Simulation summary

## a free-standing (111) film of 8 cation layers cut from polar orthorhombic (Pca21) Hf0.5Zr0.5O2, polar axis c, Hf and Zr in alternate planes, in-plane lattice relaxed, with areas as cut, bare
r2SCAN+rVV10 results
remark: not checked against measurements
relative polar displacement (film center/bulk, along P<sub>bulk</sub>): 77 %
absolute in-plane polar displacement of the cations with respect to the anions at mid-film: 0.227 Å
u<sub>cation</sub> − u<sub>anion</sub> at the slab center, projected on the normal pointing to the positive face: 0.060 Å

## vacuum-separated ZrO<sub>2</sub> (001) slab containing 6 cation planes and constructed from the non-centrosymmetric orthorhombic structure (space group Pca2_1), bulk polarization along c, 1×2 supercell, OH⁻ on the positive termination and H⁺ on the negative one, each at a coverage of 1 per 53 Å² cell
r2SCAN+rVV10 results
remark: not checked against measurements
relative polar displacement (film center/bulk, along P<sub>bulk</sub>): 57 %
absolute in-plane polar displacement of the cations with respect to the anions at mid-film: 0.006 Å
u<sub>cation</sub> − u<sub>anion</sub> at the slab center, projected on the normal pointing to the positive face: 0.166 Å

## substrate-free film of 6 cation layers cut parallel to (10-10) from a wurtzite-type GaN crystal (P63mc), 2×1 surface unit cell, area 33 Å², HCl adsorbed on both sides, 2 on each
r2SCAN+rVV10 results
remark: not checked against measurements
relative polar displacement (film center/bulk, along P<sub>bulk</sub>): 100 %
absolute in-plane polar displacement of the cations with respect to the anions at mid-film: 0.641 Å
out-of-plane polar displacement of cations relative to anions at the film centre (magnitude): 0.000 Å

## vacuum-separated HfO<sub>2</sub> (011) slab containing 4 cation planes and constructed from the non-centrosymmetric orthorhombic structure (space group Pca2_1), spontaneous polarization along c, positive termination takes up 1 OH⁻ and negative termination 1 H⁺, both per 37 Å²
r2SCAN+rVV10 results
remark: not checked against measurements
relative polar displacement (film center/bulk, along P<sub>bulk</sub>): 95 %
absolute in-plane polar displacement of the cations with respect to the anions at mid-film: 0.226 Å
u<sub>cation</sub> − u<sub>anion</sub> at the slab center, projected on the normal pointing to the positive face: 0.161 Å

## substrate-free film of 4 cation layers cut parallel to (0001) from a wurtzite-type ZnO crystal (P63mc), 2×2 cell, with 1 × (O²⁻ added on the positive face and O²⁻ taken off on the negative face) per 36 Å² cell
r2SCAN+rVV10 results
remark: not checked against measurements
relative polar displacement (film center/bulk, along P<sub>bulk</sub>): 101 %
absolute in-plane polar displacement of the cations with respect to the anions at mid-film: 0.000 Å
u<sub>cation</sub> − u<sub>anion</sub> at the slab center, projected on the normal pointing to the positive face: 0.633 Å

## substrate-free film of 2 cation layers cut parallel to (10-10) from a wurtzite-type AlN crystal (P63mc), without adsorbed species
r2SCAN+rVV10 results
remark: not checked against measurements; it may have no barrier to the lower form; only metastable
relative polar displacement (film center/bulk, along P<sub>bulk</sub>): 116 %
absolute in-plane polar displacement of the cations with respect to the anions at mid-film: 0.681 Å
out-of-plane polar displacement of cations relative to anions at the film centre (magnitude): 0.000 Å